Zr2InS3 (P-3m1) (at 1 GPa) was studied in GGA-PBE, where its ΔV/V_0 equals -2.384 %.
Within GGA-PBE, InVCSn (P3m1) (at 0.5 GPa) is found to have a ΔV/V_0 of -0.943 %.